Simulation summary

[r²SCAN+rVV10] trigonal Cs2DyErSe4 [P-3m1, no. 164]: mn* parallel to the (001) plane = 0.45 m0, effective mass of electrons along the crystallographic c axis = 0.55 m0
[r2SCAN] tetragonal CrPt5Sb [P4/mmm, no. 123]: colour parameter L* = 84, CIELAB a* = -1, b* coordinate in CIELAB colour space = 0.00, CIE 1976 a,b chroma = 1